amorphous HfO2 with 6.7 OH per nm², Al atom (bonded to 3 C, and to O of the surface) of intact adsorbed AlEt3, coverage 0.84 per nm²
functional: r2SCAN ΔSCF on r2SCAN+rVV10 geometries
remark: not checked against measurements; one small patch, and a learned potential made the glass
core-level Al 2p3/2 binding-energy shift (relative to Al bonded to 3 C in gaseous AlEt3): -2.67 eV
initial-state part of the Al 2p3/2 shift (relative to Al bonded to 3 C in gaseous AlEt3): -1.51 eV
final-state (screening) part of the Al 2p3/2 shift (relative to Al bonded to 3 C in gaseous AlEt3): -1.16 eV

gas-phase dissociative electron attachment e⁻ + GeMeI2 → GeMeI⁻ + I
functional: CCSD(T)//ωB97X-D3(BJ)
remark: not checked against measurements
thermochemical threshold energy at 0 K: 0.10 eV

atomic F adsorbed on N-terminated ε-TaN(10-11)
functional: rev-vdW-DF2
remark: this method missed its lab check
adsorption energy (negative if bound): -6.26 eV
formation energy (against HF(g) and H2(g)): -2.37 eV

ZrHfO4 in Pc, C_{O}-H_{i} complex, polar orthorhombic phase, Hf and Zr in alternate (001) planes, charge -3, at a 4-fold site of O, C1 symmetry, local vibrational mode: the highest of 4
functional: PBEsol at r2SCAN's lattice
remark: the structure may be metastable in r2SCAN
harmonic wavenumber: 1460 cm-1

CHF2⁻ formation by electron attachment to gas-phase CHF2I with loss of a neutral iodine atom
functional: CCSD(T)//ωB97X-D3(BJ)
remark: not checked against measurements
thermochemical threshold energy at 0 K: 1.49 eV

gas-phase dissociative ionization e⁻ + RhCp(CO)(PF3) → Rh(CO)(PF3) + Cp⁺ + 2 e⁻
functional: PBE0-D3(BJ)//ωB97X-D3(BJ)
remark: not checked against measurements
thermochemical threshold energy at 0 K: 11.99 eV

Cu on Zn(0001) in pseudomorphic registry
functional: RPBE
remark: the same calculation in r2SCAN+rVV10 missed its lab check on wetting
energy per atom to add monolayer 1 from the unstrained bulk metal (negative if it wets): 0.34 eV
energy per atom to add monolayer 2 from the unstrained bulk metal: 0.00 eV
energy per atom to add monolayer 3 from the unstrained bulk metal: 0.01 eV
change in surface energy from the first monolayer, against the bulk metal: 0.87 J/m²
binding energy per atom of the first monolayer against free atoms (positive if bound): 2.70 eV
energy per atom to bury the first monolayer under the substrate's top layer: -0.36 eV

pseudomorphic Ir on clean TaC(100)
functional: PBEsol
remark: the same calculation in r2SCAN+rVV10 missed its lab check on wetting
energy per atom to add monolayer 1 from the unstrained bulk metal (negative if it wets): 1.03 eV
energy per atom to add monolayer 2 from the unstrained bulk metal: 0.78 eV
energy per atom to add monolayer 3 from the unstrained bulk metal: 0.13 eV
change in surface energy from the first monolayer, against the bulk metal: 1.66 J/m²
binding energy per atom of the first monolayer against free atoms (positive if bound): 7.35 eV

layered hexagonal Al0.67Sc0.33N doped with 2.08 cat% B, held flat, zero pressure, one Al31Sc16BN48 SQS
functional: r2SCAN+rVV10
effective coordination number of N: 4.2
mean bond length of N: 1.976 Å

a-InGaZnO (In:Ga:Zn = 1:3:6), H atom (neighbours Ga at 1.78 Å (which has 5 O); nearest O at 2.40 and 2.46 Å) with the most spin in its sphere at interstitial H (charge 0; as H on metal; nearest metals Ga at 1.8 Å, Ga at 2.5 Å, Zn at 2.7 Å, Zn at 3.1 Å and Zn at 3.3 Å)
functional: HSE06 on r2SCAN geometries
remark: a learned potential made the glass; this form is never the stable one in HSE06
isotropic ¹H hyperfine coupling: 1040 MHz
principal ¹H hyperfine value (smallest in size): 1035 MHz
principal ¹H hyperfine value (middle in size): 1038 MHz
principal ¹H hyperfine value (largest in size): 1046 MHz

a-InGaZnO4 (cooling rate 270 K/ps), O atom (neighbours Zn at 1.93 Å (which has 4 O), In at 2.09 Å (4 O), In at 2.13 Å (5 O); 2.8 Å from the defect) at an O vacancy (charge +1; the missing O was bonded to 2 In and 1 Ga; nearest metals Ga at 2.0 Å, In at 2.3 Å, In at 2.6 Å, Zn at 2.8 Å and In at 3.1 Å)
functional: r2SCAN
remark: not checked against measurements; a learned potential made the glass; this form is never the stable one in HSE06
isotropic ¹⁷O hyperfine coupling: -48.7 MHz
principal ¹⁷O hyperfine value (smallest in size): -41.1 MHz
principal ¹⁷O hyperfine value (middle in size): -41.5 MHz
principal ¹⁷O hyperfine value (largest in size): -63.6 MHz

the gas-phase reaction Ga(dmp)3 → Ga(dmp)2 + dmp, dmp: 3-dimethylaminopropyl
functional: PBE0-D3(BJ)
remark: not checked against measurements
bond dissociation enthalpy at 298 K: 297.0 kJ/mol
reaction entropy at 298 K and 1 bar: 231 J/(mol K)